Computed values

Crystal & System & Method & Remark & Result \\
\hline
three-step thermal ALD of CoSi with Co(CH$_2$CHCH$_2$)(CO)$_3$, SiH$_4$ and H$_2$ pulses, in that order, on CoSi(100) with mixed Co–Si termination & doses: 10 Pa for 2 s then 100 Pa for 10 s then 100 Pa for 10 s, with 5 s purges & a mean-field microkinetic model on RPBE//rev-vdW-DF2 (worse than guessing on published processes) & this model missed its lab check; growth from the precursor alone may be false; the model has no sink for the precursor's carbon, so any that stays limits growth; no growth of CoSi, with solid SiC favoured; that may be false, as this functional puts deposition too far uphill & net growth per cycle (GPC) of Co at 100 °C 0.0064 atoms/nm²; net growth per cycle (GPC) of Si at 100 °C 0.013 atoms/nm² \\
thermally driven ALD of CoSi$_2$ on (111)-oriented, Si-terminated CoSi$_2$ with the pulse sequence Co(MeNC(Me)NMe)2 → SiH$_2$Cl$_2$ & doses: 10 Pa for 2 s then 100 Pa for 10 s, with 5 s purges, Me-amd: N,N'-dimethylacetamidinate & a mean-field microkinetic model on RPBE//rev-vdW-DF2 (worse than guessing on published processes) & this model missed its lab check; growth from the precursor alone may be false; the precursor already loosens a ligand as it lands; the model has no sink for the precursor's carbon, so any that stays limits growth; saturation is unsure, as dense layers rebuild the surface; no growth of CoSi2, with solid C favoured; that may be false, as this functional puts deposition too far uphill; not yet steady & net growth per cycle (GPC) of Co at 300 °C 0.0068 atoms/nm²; net growth per cycle (GPC) of Si at 300 °C 0.0068 atoms/nm²; net growth per cycle (GPC) of Co at 400 °C 0.081 atoms/nm²; net growth per cycle (GPC) of Si at 400 °C 0.040 atoms/nm² \\